Simulation summary

Task: estimate the HSE06 on r²SCAN geometries result for an O atom (bonded to 1 In, 1 Ga and 2 Zn; 2.64 Å from the defect) at an O vacancy holding one H (charge -1; as H on metal; the missing O was bonded to 2 Ga and 2 Zn; nearest metals Zn at 1.3 Å, Zn at 1.6 Å, Ga at 2.3 Å, In at 2.8 Å and Ga at 3.2 Å) in amorphous InGaZnO4 quenched at 3 K/ps (remark: such values missed their lab check; a learned potential made the glass; it may ionize in a larger cell; metals trap two of the electrons, and in HSE06 such forms are almost never as stable as charge +1).
Answer: oxygen-17 quadrupolar coupling C_Q -3.11 MHz

Task: estimate the r2SCAN meta-GGA result for an O atom (bonded to 2 In and 2 Ga; to 1 In and 2 Ga without the defect; 3.62 Å from the defect) at an O vacancy (charge +2; the missing O was bonded to 2 In and 1 Ga; nearest metals In at 2.1 Å, Ga at 2.5 Å, In at 2.6 Å, In at 3.2 Å and In at 3.3 Å) in amorphous In-Ga oxide (In:Ga = 1:1) (remark: such values missed their lab check; a learned potential made the glass; includes a lasting rearrangement of the glass; the sign means little, as η is near 1).
Answer: oxygen-17 quadrupolar coupling C_Q 2.10 MHz and electric field gradient asymmetry parameter 0.94

Task: estimate the LAK on r²SCAN geometries result for an O atom (bonded to 3 Ga at 1.85 to 1.99 Å) in amorphous Ga2O3 (defect-free, quenched sample 2) (remark: such values missed their lab check; a learned potential made the glass).
Answer: oxygen-17 quadrupolar coupling C_Q 4.80 MHz

Q: What does HSE06 on r²SCAN geometries give for an O atom (bonded to 1 Ga and 3 Zn; to 1 Ga and 2 Zn without the defect; 3.81 Å from the defect) at an O vacancy holding one H (charge +1; as H on metal; the missing O was bonded to 1 Ga and 3 Zn; nearest metals Ga at 1.7 Å, Zn at 2.1 Å, Zn at 2.1 Å, Zn at 2.3 Å and Ga at 3.0 Å) in amorphous In-Ga-Zn oxide (In:Ga:Zn = 1:3:2) (remark: such values missed their lab check; a learned potential made the glass)?
A: The oxygen-17 quadrupolar coupling C_Q is -3.81 MHz.

Task: estimate the LAK on r²SCAN geometries result for an O atom (bonded to 2 In and 2 Zn; to 3 In and 1 Zn without the defect; 2.37 Å from the defect) at an O vacancy holding one H (charge +1; as H on metal; the missing O was bonded to 1 In and 3 Zn; nearest metals Zn at 1.9 Å, Zn at 2.0 Å, Zn at 2.1 Å, Zn at 2.7 Å and In at 3.0 Å) in amorphous ternary oxide containing indium and zinc in a mole ratio of 1 to 1 (remark: such values missed their lab check; a learned potential made the glass; includes a lasting rearrangement of the glass).
Answer: oxygen-17 quadrupolar coupling C_Q -2.00 MHz

Q: What does r2SCAN meta-GGA give for an O atom (bonded to 1 In, 1 Ga and 1 Zn; 2.75 Å from the defect) at an O vacancy holding two H (charge 0; as two H on metals; the missing O was bonded to 2 In and 1 Ga; nearest metals Ga at 1.8 Å, In at 2.1 Å, In at 2.4 Å, Ga at 3.4 Å and Zn at 3.5 Å) in amorphous In-Ga-Zn-O (In:Ga:Zn = 3:1:2) (remark: such values missed their lab check; a learned potential made the glass)?
A: The oxygen-17 quadrupolar coupling C_Q is 4.84 MHz and the electric field gradient asymmetry parameter is 0.10.

Q: What does HSE06 on r²SCAN geometries give for an O atom (bonded to 1 In and 2 Ga; to 2 In and 2 Ga without the defect; 3.18 Å from the defect) at interstitial H (charge +1; as a hydroxyl; nearest metals In at 2.5 Å, In at 2.6 Å, Ga at 2.6 Å, In at 2.6 Å and In at 2.7 Å) in amorphous ternary oxide containing indium and gallium in a mole ratio of 2 to 1 (remark: such values missed their lab check; a learned potential made the glass; the sign means little, as η is near 1)?
A: The oxygen-17 quadrupolar coupling C_Q is -3.33 MHz.

Task: estimate the HSE06 on r²SCAN geometries result for an O atom (bonded to 2 Ga and 2 Zn; 3.80 Å from the defect) at interstitial H (charge -1; as H on metal; nearest metals Ga at 1.7 Å, Zn at 1.8 Å, Ga at 2.2 Å, Ga at 2.6 Å and In at 3.5 Å) in amorphous In-Ga-Zn-O (In:Ga:Zn = 1:3:6) (remark: such values missed their lab check; a learned potential made the glass; usually not the lowest form at this charge).
Answer: oxygen-17 quadrupolar coupling C_Q 3.82 MHz

Q: What does r2SCAN meta-GGA give for an O atom (neighbours In at 2.01 Å (which has 5 O), In at 2.12 Å (6 O), In at 2.20 Å (5 O); 2.64 Å from the defect) at an O vacancy holding one H (charge -1; as H on metal; the missing O was bonded to 2 In and 1 Ga; nearest metals In at 1.9 Å, In at 2.1 Å, Ga at 2.9 Å, In at 3.1 Å and Ga at 3.2 Å) in amorphous In-Ga-Zn-O (In:Ga:Zn = 4:2:3) (remark: such values missed their lab check; a learned potential made the glass; it may ionize in a larger cell; metals trap two of the electrons, and in HSE06 such forms are almost never as stable as charge +1; includes a lasting rearrangement of the glass)?
A: The oxygen-17 quadrupolar coupling C_Q is 5.49 MHz and the electric field gradient asymmetry parameter is 0.52.

Q: What does LAK on r²SCAN geometries give for an O atom (bonded to 1 In and 2 Ga; 3.74 Å from the defect) at interstitial H (charge -1; as H on metal; nearest metals Ga at 1.8 Å, In at 2.0 Å, In at 2.7 Å, In at 3.0 Å and Ga at 3.0 Å) in amorphous In-Ga-Zn-O (In:Ga:Zn = 2:2:1) (remark: such values missed their lab check; a learned potential made the glass; usually not the lowest form at this charge)?
A: The oxygen-17 quadrupolar coupling C_Q is 5.33 MHz.